Calculated properties

MgPb7S8 [C2/m] by GGA-PBEsol -> harmonic mean of the directional hole effective masses 0.280 m_0
In3GaSe4 [Pm] by r2SCAN+D3(BJ) -> harmonic mean of the directional hole effective masses 0.232 m_0
CdHg2S3 [Cc] by HLE16 -> harmonic mean of the directional hole effective masses 0.361 m_0
MgCdSSe [Cm] by GGA-PBEsol -> harmonic mean of the directional hole effective masses 0.505 m_0, VRH shear modulus G 15.79 GPa, Hill Young's modulus E_H 43.13 GPa, Hill-averaged Poisson ratio 0.366, polycrystalline longitudinal sound velocity 4.285 km s⁻¹